Computed values

## bixbyite-In2O3(001)/a-Al2O3 heterostructure, O atom (bonded to 4 In at 2.11 to 2.26 Å; 2.4 Å into the bixbyite In2O3 from the interface) in a stack
HSE06 results
remark: one small model of the interface
intrinsic-atomic-orbital (IAO) charge of O (ground state): -0.82 e

## Al2O3 on In0.5Ga0.5As(001) with cation termination, O atom (bonded to 3 Al at 1.73 to 1.82 Å; 4.6 Å from the defect's centre; 4.2 Å into the amorphous Al2O3 from the interface) at an O vacancy (charge 0; 3.3 Å into the amorphous Al2O3 from the interface) in a stack
HSE06 results
remark: one small model of the interface; the alloy is an ordered stand-in
intrinsic-atomic-orbital (IAO) charge of O (ground state): -0.92 e

## a-HfO2 on a-Al2O3, O atom (bonded to 3 Al at 1.78 to 1.91 Å; 5.5 Å into the amorphous Al2O3 from the interface) in a stack
HSE06 results
remark: one small model of the interface
intrinsic-atomic-orbital (IAO) charge of O (ground state): -0.88 e

## amorphous Al2O3 on amorphous Si3N4, O atom (bonded to 2 Si at 1.61 to 1.69 Å with an angle of 139°; 0.6 Å into the amorphous Si3N4 from the interface) in a stack
HSE06 results
remark: one small model of the interface
intrinsic-atomic-orbital (IAO) charge of O (ground state): -0.87 e

## Hf0.5Zr0.5O2 (orthorhombic, (100) orientation) on SiO2 (amorphous), O atom (bonded to 2 Zr at 2.04 to 2.16 Å and 1 Hf at 2.07 Å; 2.4 Å from the defect's centre; 2.9 Å into the orthorhombic Hf0.5Zr0.5O2 from the interface) at an O vacancy (charge 0; 1.8 Å into the orthorhombic Hf0.5Zr0.5O2 from the interface) in a stack
HSE06 results
remark: one small model of the interface; the alloy is an ordered stand-in
intrinsic-atomic-orbital (IAO) charge of O (ground state): -0.76 e

## HfO2 (orthorhombic, (100) orientation) on SiO2 (amorphous), O atom (bonded to 2 Si at 1.64 to 1.65 Å with an angle of 127°; 6.2 Å into the amorphous SiO2 from the interface) in a stack
HSE06 results
remark: one small model of the interface
intrinsic-atomic-orbital (IAO) charge of O (ground state): -0.91 e

## a-Al2O3 on monolayer WSe2, O atom (bonded to 2 Al at 1.68 Å with an angle of 119°; 2.0 Å into the amorphous Al2O3 from the interface) in a stack
HSE06 on HSE06+D3(BJ) geometries results
remark: one small model of the interface
intrinsic-atomic-orbital (IAO) charge of O (ground state): -0.94 e

## HfO2/SiO2 on Si(001) (model 2), O atom (bonded to 2 Si at 1.62 to 1.67 Å with an angle of 144°; 3.0 Å from the defect's centre; 1.0 Å into the amorphous SiO2 from the Si/SiO2 interface at the channel's upper face) at a Si dangling bond (backed by three Si) (charge 0; spin moment 1 μB; 0.8 Å into the Si from the Si/SiO2 interface at the channel's upper face) in a stack
HSE06 results
remark: one small model of the interface
intrinsic-atomic-orbital (IAO) charge of O (ground state): -0.89 e